Ca$_2$PtAu in Fm$\bar{3}$m, #225 / r2SCAN+SOC / density of states within about 0.4 eV of the Fermi energy: 0.463 states/eV per atom
(11$\bar{2}$0)-oriented TiNb$_3$C$_2$P$_2$ surface in P3m1, #156, slab thickness = 8.1 Å / r2SCAN+SOC / calculated band gap: 0.00 eV
(100)-oriented Rh$_8$In surface in I4/mmm, #139, slab thickness = 8.1 Å / r2SCAN meta-GGA / average nearest-neighbor distance ⟨d$_{NN}$⟩: 2.622 angstrom / film thickness (nucleus to nucleus): 6.630 angstrom / closest atom–atom distance: 2.543 angstrom
Ti3Ir2RhIn3 in P-62m / PET-MAD-S 1.6 (machine-learned potential) / heat of formation: -0.57 eV atom⁻¹
YClBr2 in C2/m, Te substituting for Br, 1 in 16 / HSE06+D3(BJ) / calculated largest gap near E$_F$: 1.998 eV / calculated HOMO-LUMO energy gap ΔE$_{HL}$: 1.861 eV / net spin magnetic moment per cell: 1 μB / largest local magnetic moment (spin contribution): 0.635 μB
Cs$_3$As$_2$Cl$_9$ in P$\bar{3}$m1, #164, neutral V$_{Cs}$ center (site 1 of 2), pure-element reservoirs, 28-atom supercell / OFR2 (remark: doubtful: it includes the strain energy of another functional's geometry) / ΔE$_f$: 4.98 eV
(100)-oriented YPt$_2$Cu$_2$ surface in I4/mmm, #139, slab thickness = 7.5 Å / r2SCAN+SOC / density of states within about 0.2 eV of the Fermi energy: 0.336 states/eV per atom
ZrInTe in I4/mmm, (100) surface, 4.0 Å film / r2SCAN+SOC / density of states within about 0.2 eV of the Fermi energy: 1.062 states/eV per atom
Ba$_2$ZnO$_3$ in C2/c, #15, Sc$_{Ba}$ center (site 2 of 2), substituted fraction x = 1/8 / r2SCAN meta-GGA / unit cell dimension a: 5.761 angstrom / lattice constant b: 11.26 angstrom / lattice constant c: 12.58 angstrom / average distance from the impurity site to the 6 nearest atoms: 2.267 angstrom / volume change per atom: -2.498 %
MgScIr4Ga2 in P4/mmm, neutral Ir-on-Ga antisite (site 1 of 2), 32-atom cell, from the pure elements / HSE06 hybrid DFT (remark: doubtful: it includes the strain energy of another functional's geometry) / ΔE$_f$: 3.44 eV
Cu$_3$In in I4/mmm, #139 / HSE06 hybrid DFT / density of states within about 0.4 eV of the Fermi energy: 0.227 states/eV per atom
(101)-oriented BaBe$_2$N$_2$ surface in I4/mcm, #140, slab thickness = 4.7 Å / r2SCAN+rVV10 / calculated smallest direct gap: 2.119 eV
(100)-oriented CdSnWO$_6$ surface in P4$_2$nm, #102, slab thickness = 9.7 Å / HSE06 hybrid DFT / valence band maximum below the vacuum level: 8.69 eV
La$_2$Pt$_4$SnSi$_3$ in C222, #21, Ge$_{Si}$ center (5-fold site), substituted fraction x = 1/9 / r2SCAN+rVV10 / substitution energy E$_{sub}$: 0.31 eV
RuZn$_2$Si, (10$\bar{1}$0) thin film, roughly 10 angstroms thick, using the ordered phase's crystallographic axes, outermost ruthenium atoms replaced by iron / BEEF-vdW / density of states within about 0.2 eV of the Fermi energy: 0.467 states/eV per atom / spin polarization P close to the Fermi level: -23.46 % / largest local magnetic moment (spin contribution): 1.669 μB
AgInTe$_4$ in P$\bar{1}$, #2 / DFT (PBEsol) / volume: 27.7 A^3/atom
(010)-oriented MgZnSe$_2$ surface in Pna2$_1$, #33, slab thickness = 8.2 Å / GAM / E$_{vac}$ − E$_{CBM}$: 3.47 eV
Zn$_3$CdHg$_6$S$_4$Te$_6$ in Pm, #6 / SG4 / heat of formation: -0.22 eV atom⁻¹
(110)-oriented Ti$_2$InAl surface in P4/mmm, #123, slab thickness = 4.1 Å / DFT (PBEsol) / density of states within about 0.2 eV of the Fermi energy: 2.215 states/eV per atom
NiAgCu$_3$ in Cm, #8 / DFT (PBEsol) / magnetic moment per atom: 0.00 Bohr magnetons per atom
TiPtCuAl in F-43m, (110) surface, 10.8 Å film / DFT-LDA / work function Φ: 4.57 eV
La3Rh2In3 in P31m, Cd substituting for In, 1 in 9 / HSE06 hybrid DFT (remark: doubtful: it includes the strain energy of another functional's geometry) / substitution energy E$_{sub}$: 0.32 eV
CdHg$_3$SSe$_3$ in Amm2, #38 / Stillinger-Weber (force field) / volume: 27.3 A^3/atom
Zr$_5$NbPt$_2$ in P$\bar{4}$m2, #115 / r2SCAN meta-GGA (remark: doubtful) / ΔE$_{mix}$ vs. Pm$\bar{3}$n Nb$_3$Pt and Pm$\bar{3}$n Zr$_3$Pt: -3.280 meV atom⁻¹